compound & symmetry & case & functional & strain energy [meV/atom] & σ (uniaxial, tension positive) [GPa] \\
\hline
HfZrGe2O8 & I-4 & uniaxial strain ∥ [001]: -3% & DFT-PBEsol & 8.681 & -8.926 \\